* ZrVPb (I4/mmm): PBEsol density of states within about 0.2 eV of the Fermi level 0.659 states/eV per atom, shear modulus (Hill average) 44.91 GPa, Young's modulus (Hill average) 120.4 GPa, elastic constant C11 141.7 GPa, elastic constant C12 108.7 GPa, elastic constant C13 113.3 GPa
* BaCd2C3N6 (C2/m): HSE06 calculated band gap 3.74 eV
* Cs2SCl6 (Fm-3m): SCAN calculated smallest direct gap 2.648 eV
* ordered AlAs0.25Sb0.75 (I-42m), cell parameters taken from Ga4AsSb3: HSE06 calculated smallest direct gap 1.671 eV
* Zn2PbSiSbP3 (P1): r2SCAN+rVV10 formation energy -0.12 eV per atom
* Na2HgGeTeSSe2 (P1): PBEsol (remark: doubtful: the gap is so narrow that the bands may be inverted) hole mass (harmonic mean over directions) 0.760 m_e
* ScLaYAg (P4mm): HSE06 density of states within about 0.2 eV of the Fermi level 0.991 states/eV per atom
* YScPd2 (Fm-3m), cell parameters taken from YScCu2: HSE06 density of states within about 0.2 eV of the Fermi level 0.527 states/eV per atom, mean Fermi velocity 7.570 10⁵ m/s
* BaSi2 (P4332), under biaxial strain of -2% in the (111) plane: HISS calculated band gap 0.48 eV; vs experiment: unstrained BaSi2 (orthorhombic BaSi2 type, Pnma): band gap 1.3 eV (300 K, indirect)
* Nb2RuNi (P4/mmm): PBEsol bulk modulus 231 GPa
* TiIrBi (F-43m), at 2 GPa: vdW-DF-cx (remark: without LO-TO splitting) highest zone-center phonon 209 cm⁻¹
* GaNbO4 (C2/m), (010) in-plane biaxial strain of +4.5%, no out-of-plane cell relaxation: HSE06 mean distance to the nearest neighbour 1.902 Å, shortest distance from Ga to its first shell of neighbours 1.971 Å, longest distance from Ga to its first shell of neighbours 2.284 Å